First-principles data

When the reaction O-GaEt2* + H2O2 → O-GaEt(OOH)* + C2H6 (co-reactant's ligand exchange; following O-H* + GaEt3 → O-GaEt2* + C2H6; the grafted Ga is bonded to one O and one OH of the surface) on (101) surface of α-cristobalite SiO<sub>2</sub> with 4.9 Q³ silanols per nm² (1.63 nm² supercell) is calculated with transition-state theory on HSE06-D3(BJ)//r2SCAN+rVV10 with a ωB97M-V cluster correction (remark: r2SCAN+rVV10 missed its lab check on barriers), the decadic logarithm of the unimolecular rate constant (s⁻¹) for reaction of the adsorbed complex at 100 °C is -3.0, the decadic logarithm of the unimolecular rate constant (s⁻¹) for reaction of the adsorbed complex at 200 °C is 0.2, the decadic logarithm of the unimolecular rate constant (s⁻¹) for reaction of the adsorbed complex at 300 °C is 2.4 and the decadic logarithm of the unimolecular rate constant (s⁻¹) for reaction of the adsorbed complex at 400 °C is 3.8.